First-principles data

[r2SCAN] Y3As2Se (#71): L* value = 59, CIELAB a* = 0.00, b* value = -7, C*ab = 7
[HSE06] BaCeO2Cl (#99): computed lowest direct bandgap = 2.43 eV